When manganese substituting for cadmium in CdTe (using elemental reference phases for the atomic chemical potentials) is calculated with HSE06 (remark: a hybrid suits this metal reservoir poorly; not checked against measurements), the formation energy ΔE$_f$ with the Fermi level at the center of the bandgap is -0.83 eV, the equilibrium charge state for a mid-gap Fermi level is 0.00 e and the formation energy (charge 0, Fermi level at VBM) is -0.83 eV.

When scandium substituting for indium in InAlP$_2$ [P$\bar{4}$m2, #115] (using elemental reference phases for the atomic chemical potentials) is calculated with HSE06 (remark: a hybrid suits this metal reservoir poorly; not checked against measurements), the formation energy ΔE$_f$ with the Fermi level at the center of the bandgap is -1.35 eV, the equilibrium charge state for a mid-gap Fermi level is 0.00 e and the formation energy (charge 0, Fermi level at VBM) is -1.35 eV.

We ran HSE06 on gold substituting for gallium in GaAl$_7$N$_8$ [Cm, #8] (ordered alloy, elemental reference states for all atomic chemical potentials) (remark: not checked against measurements) and found that its formation energy ΔE$_f$ with the Fermi level at the center of the bandgap is 6.38 eV, its equilibrium charge state for a mid-gap Fermi level is -1 e, its formation energy (charge +1, Fermi level at VBM) is 5.83 eV, its formation energy (charge 0, Fermi level at VBM) is 6.99 eV, its formation energy (charge -1, Fermi level at VBM) is 8.99 eV and its formation energy (charge -2, Fermi level at VBM) is 11.61 eV.

When strontium substituting for antimony in antimonselite (Sb$_2$Se$_3$) (Wyckoff position 4c, 6-fold coordinated by Se, mean distance 2.95 Å, elemental reservoirs) is calculated with r²SCAN+rVV10 with HSE06 band edges (remark: not checked against measurements), the formation energy ΔE$_f$ with the Fermi level at the center of the bandgap is -3.88 eV and the equilibrium charge state for a mid-gap Fermi level is -1 e.

When potassium substituting for tantalum in anosovite-type Ta$_3$N$_5$ (Wyckoff position 8f, coordinated by 6 N at 2.09 Å on average, all Δμ = 0) is calculated with r²SCAN with HSE06 band edges (remark: not converged with the cell's size; not checked against measurements), the formation energy ΔE$_f$ with the Fermi level at the center of the bandgap is 7.23 eV and the equilibrium charge state for a mid-gap Fermi level is 2 e.

When niobium substituting for aluminum in Ga$_3$AlP$_4$ [P$\bar{4}$3m, #215] (ordered alloy, elemental reference states for all atomic chemical potentials) is calculated with r²SCAN with HSE06 band edges (remark: not checked against measurements), the formation energy ΔE$_f$ with the Fermi level at the center of the bandgap is 2.00 eV and the equilibrium charge state for a mid-gap Fermi level is 0.00 e.

We ran rev-vdW-DF2 with HSE06 band edges on ruthenium substituting for scandium in bixbyite Sc$_2$O$_3$ (Wyckoff 8a site with 6 O neighbours, mean distance 2.12 Å, chemical potentials set to the elemental phases) (remark: not checked against measurements) and found that its formation energy ΔE$_f$ with the Fermi level at the center of the bandgap is 7.87 eV and its equilibrium charge state for a mid-gap Fermi level is 0.00 e.

We ran HSE06 on beryllium substituting for zirconium in Pb$_2$ZrTiO$_6$ [R3m, #160] (using elemental reference phases for the atomic chemical potentials) (remark: a hybrid suits this metal reservoir poorly; not checked against measurements) and found that its formation energy ΔE$_f$ with the Fermi level at the center of the bandgap is 3.84 eV, its equilibrium charge state for a mid-gap Fermi level is -2 e, its formation energy (charge 0, Fermi level at VBM) is 6.69 eV and its formation energy (charge -2, Fermi level at VBM) is 7.76 eV.

We ran rev-vdW-DF2 with HSE06 band edges on niobium substituting for bismuth in alpha-Bi$_2$Se$_3$ (using elemental reference phases for the atomic chemical potentials) (remark: not checked against measurements) and found that its formation energy ΔE$_f$ with the Fermi level at the center of the bandgap is -0.82 eV and its equilibrium charge state for a mid-gap Fermi level is 2 e.

We ran HSE06 on vanadium (V, which isn't a vacancy) on Pb's site in PbZrO3 [Pbam] (on the 4h site with 8 O neighbours at a mean 2.73 Å, with the pure elements as reservoirs) (remark: a hybrid suits this metal reservoir poorly; not checked against measurements) and found that its formation energy ΔE$_f$ with the Fermi level at the center of the bandgap is -2.14 eV, its equilibrium charge state for a mid-gap Fermi level is 1 e, its formation energy (charge +3, Fermi level at VBM) is -7.86 eV, its formation energy (charge +1, Fermi level at VBM) is -4.10 eV, its formation energy (charge 0, Fermi level at VBM) is -1.55 eV and its formation energy (charge -2, Fermi level at VBM) is 5.54 eV.

We ran rev-vdW-DF2 with HSE06 band edges on strontium substituting for magnesium in MgZn$_7$Se$_8$ [F$\bar{4}$3m, #216] (ordered alloy, elemental reference states for all atomic chemical potentials) (remark: not converged with the cell's size; not checked against measurements) and found that its formation energy ΔE$_f$ with the Fermi level at the center of the bandgap is 0.24 eV and its equilibrium charge state for a mid-gap Fermi level is 0.00 e.

We ran HSE06 on molybdenum substituting for germanium in Ge$_4$SeS$_3$ [P$\bar{1}$, #2] (chemically ordered alloy, 2i position bonded to 3 sulfur atoms at 2.44 Å on average, referenced to the pure elemental phases) (remark: a hybrid suits this metal reservoir poorly; not checked against measurements) and found that its formation energy ΔE$_f$ with the Fermi level at the center of the bandgap is 0.67 eV, its equilibrium charge state for a mid-gap Fermi level is 0.00 e, its formation energy (charge +1, Fermi level at VBM) is -0.11 eV, its formation energy (charge 0, Fermi level at VBM) is 0.67 eV, its formation energy (charge -1, Fermi level at VBM) is 1.84 eV and its formation energy (charge -2, Fermi level at VBM) is 3.22 eV.